Simulation summary

DFT-r2SCAN predicts that intermetallic CaY2Ru in P4/mmm has a lattice constant a of 3.450 Å, a lattice constant c of 9.590 Å, a density of 4.639 g/cm³, a mean distance to the nearest neighbour of 3.062 Å and a shortest distance between two atoms of 2.933 Å.
r2SCAN+D3(BJ) gives YHBrI in R3m a lattice constant a of 3.904 Å and a lattice constant c of 22.15 Å.
DFT-PBEsol gives the Cd_{Hg} defect (site 5 of 5) in Zn2Hg5Se2Te5 in Cm (1 in 15) a lattice constant a of 7.687 Å, a lattice constant b of 4.437 Å, a lattice constant c of 25.56 Å, a mean distance from the doped site to its 4 nearest neighbours of 2.776 Å and a change in volume per atom of -0.057 %.
DFT-r2SCAN gives intermetallic MoCo2Al in Fm-3m a lattice constant a of 5.861 Å, a density of 7.945 g/cm³, a mean distance to the nearest neighbour of 2.538 Å and a shortest distance between two atoms of 2.538 Å.
DFT-r2SCAN predicts that KAgInCl6 (potassium silver indium chloride) in C2 has a lattice constant a of 6.988 Å, a lattice constant b of 11.08 Å, a lattice constant c of 6.828 Å, a density of 2.990 g/cm³, a mean distance to the nearest neighbour of 2.546 Å and a β of the conventional cell of 94.28 °.
DFT-r2SCAN predicts that the Ga_{Cd} defect in ordered Cd0.5Hg0.5S in I-42d (1 in 8) has a lattice constant a of 5.898 Å, a lattice constant c of 11.77 Å, a mean distance from the doped site to its 4 nearest neighbours of 2.325 Å and a change in volume per atom of -0.489 %.
DFT-r2SCAN gives the In_{Si} defect in wurtzite-stannite Cu2MgSiS4 (1 in 4) a lattice constant a of 7.572 Å, a lattice constant b of 6.498 Å, a lattice constant c of 6.234 Å, a mean distance from the doped site to its 4 nearest neighbours of 2.442 Å and a change in volume per atom of 2.873 %.
DFT-PBEsol predicts that the Br_{Te} defect (site 3 of 4) in a sheet of ordered HfSe1.2Te0.8 (1 in 8) has a lattice constant a of 3.761 Å, a lattice constant b of 16.40 Å, a height between the outermost atoms of 3.961 Å, a mean distance from the doped site to its 3 nearest neighbours of 2.788 Å and a change in area per atom of -0.281 %.
DFT-r2SCAN gives Se substituting for S in Cd4HgSTe4 in R3m (1 in 4) a lattice constant a of 4.556 Å, a lattice constant c of 55.72 Å, a mean distance from the doped site to its 4 nearest neighbours of 2.743 Å and a change in volume per atom of 0.577 %.
DFT-r2SCAN predicts that Sc3Hf2ZrN6 (scandium hafnium zirconium nitride) in C2/m has a lattice constant a of 5.537 Å, a lattice constant b of 9.588 Å, a lattice constant c of 5.538 Å, a density of 7.993 g/cm³, a mean distance to the nearest neighbour of 2.245 Å and a β of the conventional cell of 109.5 °.
DFT-r2SCAN gives Ag3P11 in Cm a lattice constant a of 13.05 Å, a lattice constant b of 7.590 Å and a lattice constant c of 6.634 Å.
DFT-r2SCAN predicts that SrZnBiF (strontium zinc bismuth fluoride) in P4/nmm has a lattice constant a of 4.369 Å and a lattice constant c of 9.546 Å.
Measurements on GeSeTe (β) find a density of 5.2 g/cm³ (phase obtained by shock compression). r2SCAN+D3(BJ) gives GeSeTe in P3m1 a lattice constant a of 3.688 Å, a lattice constant c of 6.495 Å, a density of 6.061 g/cm³, a mean distance to the nearest neighbour of 2.654 Å and a mean spacing of the layers of 6.495 Å.
DFT-r2SCAN gives the Mg_{Ni} defect in γ-nickel orthosilicate (1 in 8) a lattice constant a of 8.043 Å, a mean distance from the doped site to its 6 nearest neighbours of 2.059 Å and a change in volume per atom of 0.051 %.
DFT-r2SCAN predicts that the In_{V} defect in MgVO3 (magnesium vanadium oxide) in Cmcm (1 in 6) has a lattice constant a of 5.272 Å, a lattice constant b of 10.23 Å, a lattice constant c of 5.246 Å, a mean distance from the doped site to its nearest neighbour of 1.900 Å and a change in volume per atom of 2.039 %.
DFT-r2SCAN predicts that intermetallic Zr2V3Ir in R-3m has a lattice constant a of 5.182 Å and a lattice constant c of 12.78 Å.
DFT-r2SCAN predicts that the Ag_{Rh} defect in RhPtGe2 (rhodium platinum germanide) in Pmn21 (1 in 8) has a lattice constant a of 3.639 Å, a lattice constant b of 5.611 Å, a lattice constant c of 6.223 Å, a mean distance from the doped site to its 10 nearest neighbours of 2.775 Å and a change in volume per atom of 0.961 %.
DFT-r2SCAN gives Pb substituting for Ti in AlB2-type TiB2 in P6/mmm (5.56% Pb) a lattice constant a of 3.031 Å, a lattice constant c of 3.293 Å, a mean distance from the doped site to its 12 nearest neighbours of 2.512 Å and a change in volume per atom of 2.655 %.
DFT-r2SCAN predicts that AlB2P3 in Pmm2 has a lattice constant a of 3.393 Å, a lattice constant b of 10.32 Å and a lattice constant c of 4.948 Å.
DFT-HSE06 predicts that AgCa2SbS4 in P2/m has a lattice constant a of 6.832 Å, a lattice constant b of 4.000 Å, a lattice constant c of 6.939 Å, a density of 4.066 g/cm³, a mean distance to the nearest neighbour of 2.783 Å and a mean distance from Sb to its 6 nearest neighbours of 2.765 Å.
DFT-r2SCAN predicts that the Al_{Ge} defect (site 4 of 4) in ZrMn6GaGe5 (zirconium manganese gallium germanide) in P-6m2 (1 in 15) has a lattice constant a of 5.097 Å, a lattice constant c of 8.219 Å, a mean distance from the doped site to its 8 nearest neighbours of 2.709 Å and a change in volume per atom of 0.169 %.
DFT-r2SCAN predicts that Cs2CaMnF6 (cesium calcium manganese fluoride) in Fm-3m has a lattice constant a of 8.832 Å.
DFT-r2SCAN predicts that Sr2Pt2SiGe5 in Amm2 has a lattice constant a of 6.334 Å, a lattice constant b of 6.382 Å, a lattice constant c of 10.01 Å, a density of 7.854 g/cm³, a mean distance to the nearest neighbour of 2.635 Å and a mean distance from Sr to its 18 nearest neighbours of 3.431 Å.
DFT-PBEsol predicts that the Se_{S} defect in RbAuHgS2 (rubidium gold mercury sulfide) in P-1 (1 in 12) has a lattice constant a of 5.763 Å, a lattice constant b of 6.908 Å, a lattice constant c of 7.259 Å, a mean distance from the doped site to its nearest neighbour of 2.407 Å and a change in volume per atom of 0.787 %.